Simulation summary

r2SCAN gives germanium at the Σ13 (510)[001] symmetric tilt boundary of body-centered cubic Mo (Mo substitutional site, 3.0 Å off the boundary plane, 1 solute/0.76 nm²) (remark: this method missed its lab check) a solute binding energy relative to a substitutional site in bulk Mo, negative if bound of -0.05 eV.